With r2SCAN+SOC, we obtain for Zr2PdP3 (P-4m2) a volume of 17.3 Å³ per atom.
Calculations on Cu₂GaBSe₄ (I4̄) with DFT (PBEsol) yield a lowest optical phonon at the zone centre (negative if imaginary) of 65.56 cm⁻¹.
Calculations on LiS₈ (C2/m) with r2SCAN+D3(BJ) (remark: without LO-TO splitting) yield a highest zone-center phonon frequency of 715 cm⁻¹.
With DFT (PBEsol), we obtain for Ba2SrO3 (Cmcm) (at 1.5 GPa) a lowest optical phonon at the zone centre (negative if imaginary) of 90.49 cm⁻¹, a mean electronic relative permittivity of 4.525 and a long-wavelength refractive index (mean over directions) of 2.127.
With DFT (PBEsol), we obtain for Hf₃RhCu₂ (P4/mmm) a resistivity times mean free path, ρλ (in the basal plane) of 8.242 10⁻¹⁶ Ω m², a resistivity times mean free path, ρλ (along c) of 10.93 10⁻¹⁶ Ω m² and a Poisson's ratio (Hill average) of 0.389.
With DFT (PBEsol), we obtain for lithium indium telluride (P3̄m1) a volume of 26.2 Å³ per atom.
Calculations on NaSr2InI2Br4 (P1) with MACE-MPA-0 (machine-learned potential) yield a bulk modulus of 16 GPa.
Calculations on SnGeSeTe (R3m) (under biaxial strain of -1.5% in the (0001) plane) with PET-OMAD-S (machine-learned potential) yield a volume of 26.1 Å³ per atom.
With rev-vdW-DF2, we obtain for TaRu₂Ge (Fm3̄m) a volume of 14.9 Å³ per atom.
With r2SCAN+D3(BJ), we obtain for ordered Mg₀.₅Cd₀.₅Te (Pm) a mean electronic relative permittivity of 5.922 and a long-wavelength refractive index (mean over directions) of 2.434.
Calculations on CaLiZrIn (F4̄3m) with HSE06 hybrid DFT yield a bulk modulus of 52 GPa.
With r2SCAN meta-GGA, we obtain for In₃BP₄ (Amm2) a hole mass (harmonic mean over directions) of 0.135 m_e.
Calculations on ZrPtIn (P6₃/mmc) with r2SCAN meta-GGA yield a density of 11.45 g/cm³, a mean distance to the nearest neighbour of 2.820 Å, a lattice constant a of 4.761 Å, a lattice constant c of 5.927 Å and a mean distance from the Pt site to its 11 nearest neighbours of 2.992 Å.
With MACE-MPA-0 (machine-learned potential), we obtain for La₃YNi₄ (Cm) a formation energy of -0.35 eV per atom.
With MACE-MPA-0+D3(BJ) (machine-learned potential), we obtain for GdAgTe2 (P-421m) a formation energy of -0.93 eV per atom.
With DFT (PBEsol), we obtain for lithium tetraselenophosphate (I4̄2m) a theoretical smallest direct gap of 1.935 eV.